DFT results

the surface reaction SiH3N(CH3)2* → SiH2N(CH3)2* + H* on the silicon-terminated (111) face of C54-phase TiSi2 at an initial C6H6 coverage of 1.7 per nm² (1.82 nm² cell) was studied in optB88-vdW//rev-vdW-DF2 (remark: the same calculation in rev-vdW-DF2 missed its lab check on clean surfaces' barriers; any barrier to entering the layer is left out), where its transition-state energy relative to the gas-phase reactant equals -0.99 eV.